When Zr substituting for Hf (Zr_Hf) in Hf3Si (Pm-3n, #223) (site fraction 1/24) is calculated with r2SCAN, the substitution energy is -0.2 eV.